Calculated properties

[rev-vdW-DF2] reaction Mo(N(CH3)2)4* → Mo(CH3NCH2)(N(CH3)2)3* + H* on Si-terminated tetragonal MoSi2(112) precovered with 19.4 Mo per nm², 1.65 nm² cell: C–H distance in the transition state, breaking bond = 1.44 Å, transition-state imaginary-mode wavenumber with immobile slab atoms, sign dropped = 817 cm^-1, total net Bader charge of the adsorbed species in the TS geometry = -1.01 e, zero-point energy correction to the forward activation energy = -0.13 eV